* RbTlHgBr4 (P21/m): r²SCAN+rVV10 hole effective mass along the b axis 2.0 m0, hole effective mass at 3 degrees from the crystallographic a direction 3.1 m0, hole effective mass at 3° from the normal to the ab plane 14 m0
* Sr2Pb2ErCu3O8 (P4/mmm): r2SCAN hole effective mass in the ab plane 0.38 m0
* CaV2O6 (C2/c): r2SCAN hole effective mass along the b axis 4.8 m0, hole effective mass at 8 degrees from the crystallographic a direction 5.2 m0, hole effective mass at 8° from the normal to the ab plane 25 m0
* Cu2Te2O5Cl2 (P-4): r2SCAN hole effective mass in the ab plane 23 m0, hole effective mass along the c axis 8.9 m0